First-principles data

compound	case	method	remark	result
unsupported 3-cation-layer ZrO2 (001) slab cleaved from the monoclinic P21/c phase	clean surface	r2SCAN+rVV10	not checked against measurements; it may have no barrier to the lower form; only metastable	specific surface energy (mean of both faces) 2.02 J m⁻²; relative energy with the bulk monoclinic (P21/c) phase set to zero 1126.3 meV per cation; relative energy (vs. this slab's lowest-energy structure found) 161 meV per cation; abs. face-to-face vacuum-level offset 0.23 eV
free-standing HfO2 slab (parent phase: polar orthorhombic Pca21, orientation: (001), cation layers: 2)	polarization along c, per 26 Å² cell: 2 H2O on each side, 1 H⁺ removed from the positive side and added to the negative side	LDA on r2SCAN+rVV10 geometries	not checked against measurements	specific surface energy (mean of both faces, relative to the crystal and free H2O at 0 K) -0.59 J m⁻²; E_rel w.r.t. monoclinic P21/c bulk and H2O(g) at 0 K -430.2 meV per cation; E(parent bulk) − E(monoclinic P21/c bulk) 48.6 meV per cation
unsupported 6-cation-layer Hf0.5Zr0.5O2 (100) slab cleaved from the monoclinic P21/c phase	alternating Hf and Zr planes, 2 O per surface per 27 Å² cell replaced by 2 F each	r2SCAN on r2SCAN+rVV10 geometries	not checked against measurements	specific surface energy (mean of both faces, relative to the crystal and free HF and H2O at 0 K) -1.00 J m⁻²; E_rel w.r.t. bulk monoclinic P21/c, HF(g) and H2O(g) at 0 K -285.6 meV per cation; substitution energy per O replaced with 2 F, relative to the clean slab, with HF as reactant and H2O as by-product (negative if exothermic) -2.429 eV; abs. face-to-face vacuum-level offset 0.00 eV